- NdDyC4 (C2/m): DFT (r2SCAN) equilibrium crystal shape (ECS) elongation 1.44, equilibrium morphology flatness 1.01, Wulff area fraction of the main facet family 74 %, weighted surface energy of the Wulff shape 0.82 J/m2, 5 nm particle formation energy -0.216 eV/atom, particle sphericity from the Wulff construction 0.80
- AgIr2O6 (P-31m, No. 162): DFT (r2SCAN) shear modulus of elasticity 36 GPa, Young's modulus E 97 GPa
- InAl2As3 (Cc, No. 9), Mn_In: r²SCAN+rVV10, against HSE06's band edges acceptor ionisation energy (E_A − E_V) 0.24 eV, depth of the defect's deepest level from the nearer band edge 0.24 eV
- ordered Hg0.75Cd0.25Te (1 1 0) (P-43m, No. 215): the study of adsorption in HSE06+D4 (starting from r²SCAN+rVV10's structures) adsorption energy of oxygen from HSE06 with the D4 dispersion correction 2.24 eV
- CuIn12V3O28 (Imm2, No. 44): DFT (r2SCAN) bulk modulus B_0 168 GPa
- Sc6Pt5Ge (P2/m, No. 10): DFT (r2SCAN) magnetic moment 0.00 μB per atom
- Ti63Al (Fmm2): DFT (r2SCAN) bulk modulus B_0 118 GPa
- Nd2CuSn6 (1 1 0) (Cmmm, No. 65): DFT (r2SCAN) γ_surf 0.82 J/m2